Calculations on OsHBr<sub>6</sub> (C2/m) with r2SCAN+D3(BJ) yield an orientationally averaged effective hole mass (harmonic average) of 1.649 m0 and a largest on-site spin moment of 1.666 Bohr magnetons.
With r2SCAN, we obtain for ordered CaSe<sub>0.25</sub>Te<sub>0.75</sub> (Cmmm) (remark: without LO-TO splitting) a highest phonon wavenumber at q = 0 (without LO–TO splitting) of 242 cm^-1.
Calculations on SnSiO4 (C2221) with mTASK yield an average electron effective mass of 0.70 m0.
With r2SCAN+D3(BJ), we obtain for Hf<sub>2</sub>TiS<sub>5</sub>Se (Cm) (+3% uniaxial strain along [100]) a longest Se–neighbour distance in the first coordination sphere of 2.647 angstrom and a mean ε<sub>trans</sub> of -0.545 %.